Crystal, Space group, System, Functional, Remark, Result
interstitial H in amorphous In-Zn-O with an In/Zn atomic ratio of 1/1, -, -, HISS, "a learned potential made the glass; leaves out levels buried in the valence band; some of its traps are shallow in r2SCAN, and may ionise in a larger cell", "standard deviation over sites of the occupied Kohn-Sham level of H, charge -1 0.21 eV"
(0001) slab of AlN in the wurtzite structure between the RuO₂ faces of shorted SrRuO₃(001) electrodes, -, "8 cation planes thick, cubic perovskite SrRuO3 strained to fit the film, single domain, at the interface that the polarization points away from", r2SCAN+rVV10, not checked against measurements; an electrode reconstructed; an interface reacted, areal density of N(film)–Ru(electrode) contacts 13.3 per nm²; min. contact length (film N to electrode Ru) 1.73 Å; mean interfacial bond length between film N and electrode Ru 1.99 Å; areal density of Al(film)–O(electrode) contacts 13.3 per nm²; min. contact length (film Al to electrode O) 1.77 Å; mean interfacial bond length between film Al and electrode O 1.81 Å
bare Cu(111), -, "Cl atom (bonded to Mo) of intact adsorbed MoCl5, coverage 1.14 per nm²", r2SCAN on r2SCAN+rVV10 geometries, "a charge-transfer final state, so the main line may lie higher; may include a change of magnetic state", Bader charge of Cl with the core hole (hole charge included) 0.02 e; extra electrons in the adsorbate's Bader volumes with the core hole relative to the ground state (overestimate of charge transfer) 0.81
*CH₂C(C)NH₂ → *CH₂CC + *NH₂ on β-Mo₂N(001) (Mo/N-terminated), -, -, optB88-vdW//rev-vdW-DF2, the same calculation in rev-vdW-DF2 missed its lab check; the program warned about an electronic state, activation energy from the adsorbed reactant 1.01 eV
amorphous In-Ga-Zn oxide (In:Ga:Zn = 10:1:1), -, "O atom (bonded to 3 In and 1 Zn; 3.36 Å from the defect) at interstitial H (charge -1; as H on metal; nearest metals In at 1.8 Å, In at 2.0 Å, Ga at 3.2 Å, In at 3.3 Å and Zn at 3.5 Å)", HSE06 on r2SCAN geometries, such values missed their lab check; a learned potential made the glass; usually not the lowest form at this charge, ¹⁷O quadrupolar coupling constant C_Q 1.88 MHz
wz-Al₀.₇₅Sc₀.₂₅N with a cation-site La concentration of 8.33%, -, "(0001) film at +1% biaxial strain, one quasi-random Al32Sc12La4N48 cell, uniform polarization reversal through the layered hexagonal structure", r2SCAN+rVV10, -, average displacement of the anions with respect to the cations 1.048 Å; effective charge of an anion over its travel -3.02 e
clean ruthenium (0001) surface, -, "reaction APTES → Si(OEt)2(C3H8N)* + OEt* (APTES = (3-aminopropyl)triethoxysilane), 1.01 nm² cell", r2SCAN+rVV10, not checked against measurements, energy of the adsorbed products relative to the separated reactants -3.08 eV
Hf₀.₅Zr₀.₅O₂ (polar orthorhombic Pca2₁) doped with Ho on 6.25% of the cation sublattice and charge-balanced by vacancies on 1.56% of O sites, -, "stress-free, one quasi-random Hf15Zr15Ho2O63 cell, single domain, axis 1 the long one and 3 along the polarization as counted from fluorite", LDA, not checked against measurements, piezoelectric coefficient e33 -1.52 C/m²; piezoelectric coefficient e31 -0.90 C/m²; piezoelectric coefficient e32 -1.46 C/m²; piezoelectric coefficient e15 -0.10 C/m²; piezoelectric coefficient e24 0.72 C/m²
PCl₃ on an initially clean (110) surface of NiAl, -, "coverage 1.08 per nm², reacted: split into P (on Al and Ni) and 3 × Cl (on Al and Ni), 3 P-Cl bonds opened", r2SCAN+rVV10, this method missed its lab check; other products may be lower, energy change on reactive adsorption of the gas-phase molecule (negative if exothermic) -4.36 eV
non-crystalline Al₂O₃ with 7.2 surface OH groups per square nanometer, -, "MoOF4 adsorbed, 1.11 nm² cell", ωB97M-V//r2SCAN+rVV10, not checked against measurements; one patch of a glass that a learned potential made; the reference surface relaxed to a lower form; the slab has a lower form, non-dissociative adsorption energy (negative if bound) -2.03 eV
Ge-substituted ZrO₂ with the tetragonal P42/nmc structure and an Ge cation fraction of 6.25%, -, "clamped to the polar phase's (001) plane at +3% biaxial strain, in its own lowest orientation, one quasi-random Zr30Ge2O64 cell", r2SCAN+rVV10, "the tetragonal cell is distorted, and is tetragonal only on average", "cell volume normalised by the number of cation sites 35.51 Å³; σ∥ (mean in-plane stress, tensile positive) 4.2 GPa"
monoclinic ZnGaInO₄, "P2/m, #10", "P substituting for O (P_O), Ga and Zn ordered in rows, charge +2, spin 1/2, on the O site with 2 Ga and 2 Zn at a mean 2.03 Å, about C1 symmetry, nucleus: O with 1 Ga at 1.97 Å and 3 In at 2.18 to 2.38 Å, 2.73 Å from the atom with the most spin", HSE06, this charge is never the stable one, p-projected spin magnetization within the atom's PAW sphere 0.041 electrons
gaseous Ir(NH2)3⁻, -, "doublet, anion of: triamidoiridium", ωB97X-D3(BJ), -, minimum Ir–N distance between central atom and ligand 1.945 Å; maximum centre-to-ligand Ir–N distance 1.965 Å; N-Ir-N bond angle (min.) 95 deg; widest N–Ir–N angle 133 deg
"SiOCH, modeled as methylated amorphous SiO₂ with 2.8 Si-CH₃ and 1.4 OH per nm²", -, "reaction [C2H3O2]* + Ru(acac)3 → acac* + [C2H3O2]Ru(acac)2 (Ru(acac)3 = tris(acetylacetonato)ruthenium) at a full inhibitor layer of acetic acid (bound by AcOH + OH* → C2H3O2* + H2O; 0.7 per nm²), 1.45 nm² cell, gas at 10 Pa", transition-state theory on r2SCAN+rVV10, not checked against measurements; a higher saddle may lie on the way; an unconfirmed saddle; crowded by its periodic images; one patch of a glass that a learned potential made; the by-product is still bonded; the slab may have a lower form; with estimated vibrations, "log10(net TOF / s⁻¹) at 150 °C, without competing reactions -22.7; log10(net TOF / s⁻¹) at 250 °C, without competing reactions -19.3; log10(net TOF / s⁻¹) at 350 °C, without competing reactions -17.0"
cluster of 4 Co atoms on TiN(111) where the next N layer is replaced in full by NH, -, lowest flat-lying form, r2SCAN+rVV10, an idealized termination, "minimum Co–Co distance within the cluster 2.46 Å; distance to the nearest surface N atom 1.86 Å; net atomic charge summed over the cluster, Bader method 1.80 e; cluster net spin magnetic moment from Hirshfeld analysis 1.9 μ_B; cluster/support interaction energy with the isolated cluster kept at its adsorbed geometry (positive for attraction) 7.86 eV"
tetragonal Sn₂GaNb₅, "I4/mcm, #140", r2SCAN structure, LAK, -, Fermi velocity averaged over the Fermi surface 3.77 ×10⁵ m/s